## La2FeCoO6 [P-1, #2], +1.5% [100] uniaxial strain
MACE-MPA-0 (machine-learned potential) results
strain energy per atom: 1.316 meV/atom
stress along the uniaxial loading direction (positive for tension): 2.201 GPa

## SrCaRu2O6 [Imm2], +2% uniaxial strain along [100]
SevenNet-l3i5 (machine-learned potential) results
strain energy per atom: 2.232 meV/atom
stress along the uniaxial loading direction (positive for tension): 2.939 GPa

## cubic SrTiO3 [Pm-3m, #221], -2% biaxial strain parallel to (111)
PET-OMAD-S (machine-learned potential) results
strain energy per atom: 10.89 meV/atom
mean in-plane stress σ∥ (positive = tensile): -7.639 GPa

## CdI2-type MgBr2 [P-3m1], +1% biaxial strain in the (0001) plane, other dimensions held
LDA results
strain energy per atom: 1.333 meV/atom
mean in-plane stress σ∥ (positive = tensile): 0.798 GPa

## orthorhombic tridymite (SiO2) [C2221, #20], shear strain of +2.25% between the [001] and [010] directions
MACE-MPA-0 (machine-learned potential) results
strain energy per atom: 0.920 meV/atom
τ_shear: 0.824 GPa

## Sc3AlN4 [Cmmm, #65], -1% [001] uniaxial strain
LDA results
strain energy per atom: 1.447 meV/atom
stress along the uniaxial loading direction (positive for tension): -4.350 GPa

## NiCuAl2 [P4/mmm, #123], -1.5% biaxial strain parallel to (110)
MACE-MPA-0 (machine-learned potential) results
strain energy per atom: 4.995 meV/atom
mean in-plane stress σ∥ (positive = tensile): -4.429 GPa

## TiVO3 [R3c], +2% biaxial strain in the (10-10) plane, other dimensions held
r2SCAN results
remark: doubtful
strain energy per atom: 11.18 meV/atom

## CsPbCl3 [R3m, #160], -0.5% biaxial strain parallel to (0001)
SevenNet-l3i5 (machine-learned potential) results
remark: doubtful
strain energy per atom: 0.143 meV/atom
mean in-plane stress σ∥ (positive = tensile): -0.122 GPa

## CdZnS2 [P3m1], +2% uniaxial strain along [0001]
AM05 results
strain energy per atom: 2.632 meV/atom
stress along the uniaxial loading direction (positive for tension): 1.820 GPa

## HgZnSe2 [P3m1, #156], +2.4% [1-100] uniaxial strain, lateral dimensions fixed
PET-OMat-S (machine-learned potential) results
strain energy per atom: 3.377 meV/atom
stress along the uniaxial loading direction (positive for tension): 1.618 GPa

## Al3AsSb2 [P-4m2, #115], +2.25% [001] uniaxial strain, lateral dimensions fixed
PET-OMat-S (machine-learned potential) results
strain energy per atom: 3.565 meV/atom
stress along the uniaxial loading direction (positive for tension): 1.806 GPa

## ScGe2SbSe5 [P3m1], -2.25% biaxial strain in the (0001) plane
rev-vdW-DF2 results
strain energy per atom: 8.383 meV/atom
mean in-plane stress σ∥ (positive = tensile): -2.499 GPa

## Li2SrNb2O7 [I4/mmm, #139], +2% biaxial strain parallel to (001)
PBEsol results
strain energy per atom: 9.460 meV/atom
mean in-plane stress σ∥ (positive = tensile): 6.446 GPa

## LuBa2Cu3O6 [P4/mmm, #123], -1% biaxial strain parallel to (110)
PET-OMat-S (machine-learned potential) results
strain energy per atom: 1.645 meV/atom
mean in-plane stress σ∥ (positive = tensile): -1.821 GPa

## B2 NiAl [Pm-3m], +1% biaxial strain in the (001) plane
MEAM (force field) results
strain energy per atom: 0.750 meV/atom
mean in-plane stress σ∥ (positive = tensile): 0.760 GPa